Simulation summary

Formula & Space group & Theory & Formation enthalpy [eV atom⁻¹] \\
\hline
Ba2GeO4 & Ama2 & r²SCAN & -2.69 \\